## IrAgCu3 (Cm), +1.2% biaxial strain in the (001) plane
PET-OMAD-S (machine-learned potential) results
E_strain: 4.078 meV per atom
avg. in-plane stress (+ = tension): 4.046 GPa